formula; symmetry; case; functional; result
cubic AuW3; Pm-3n; +1.6% uniaxial strain along [111]; SevenNet-l3i5 (machine-learned potential); "total energy per atom referenced to zero strain 1.271 meV per atom; σ (uniaxial, tension positive) 1.556 GPa"
Sc2ZnGeO5; P3m1; -; r²SCAN+rVV10; ΔEf -2.53 eV atom⁻¹
cubic TaBiMgBaO6; F-43m; -; DFT-HSE06; computed minimum direct energy gap 2.565 eV
tetragonal CO2; P4_2/mnm; -; r²SCAN+D3(BJ)-ATM; energy difference ΔE with respect to the Pa-3 phase 8.70 meV per atom